CuAu-ordered Ga$_2$AsSb in P$\bar{4}$m2, [001] axis strained uniaxially by +1.5% / MACE-MPA-0 (machine-learned potential) / energy relative to the unstrained structure: 0.900 meV/atom / stress along the uniaxial loading direction (positive for tension): 0.728 GPa
Zr$_4$AgCu in C2/m / r2SCAN / d$_{min}$(Cu–first shell): 2.888 Å / distance from copper to the furthest atom in its first coordination sphere: 3.264 Å
HfNiGe in F$\bar{4}$3m / r2SCAN (remark: without LO-TO splitting) / highest Γ-point phonon frequency: 248 cm-1
CoMoSi$_4$ in Cmmm / PBE / density of states within about 0.2 eV of the Fermi energy: 0.586 states/eV per atom / spin polarization ratio near the Fermi energy: -3.47 % / largest local magnetic moment (spin contribution): 0.706 μ_B
Zr$_4$Se$_4$TeS$_3$, nanosheet / HSE06 (remark: doubtful) / EA: 5.0 eV
W$_2$Mo$_2$S$_3$Se$_5$ in Pm, (001) biaxial strain, ε = -1.2% / PBE+D3(BJ) / distance from tungsten to the furthest atom in its first coordination sphere: 2.531 Å / strain along the (001) plane normal: 0.441 %
CuAlTi$_2$O$_6$ in R3, (0001) biaxial strain, ε = -1.2% / PBEsol / volume: 10 Å³/atom
ZnAl2Se4 in I-4, -3% uniaxial strain along [001], other dimensions held / PBE / calculated lowest direct bandgap: 2.211 eV [expt.: unstrained ZnAl2Se4 (I-4): band gap 3.68 eV (single crystal, 10 K, direct, from A exciton series limit, E||c, excitonic reflection spectra)]